DFT results

- Sr3MgGe2O8 in C2/c, at T = 300 K: r²SCAN heat-carrier mean free path (median) 4.8 nm, v_median of heat-carrying phonons 2.3 km s⁻¹, median τ of heat-carrying phonons 1.9 ps
- W2SeS3 in Pm, electrons: HSE06+SOC S at carrier concentration 1e+18 cm⁻³ and T = 300 K -495 μV K⁻¹, S at carrier concentration 1e+19 cm⁻³ and T = 300 K -302 μV K⁻¹, S at carrier concentration 1e+20 cm⁻³ and T = 300 K -136 μV K⁻¹, S at carrier concentration 1e+21 cm⁻³ and T = 300 K -63 μV K⁻¹
- Cu2AlBSe4 in I-4, at T = 600 K: r²SCAN phonon frequency below which 50% of the heat is carried 37 cm⁻¹, phonon frequency below which 90% of the heat is carried 74 cm⁻¹
- TaO2F in Imma: r²SCAN centre of the most intense infrared absorption band 547 cm⁻¹, absolute infrared intensity of the most intense band 2170 km/mol, total infrared absorption intensity 8124 km/mol, highest longitudinal-optic (LO) polar mode frequency 1081 cm⁻¹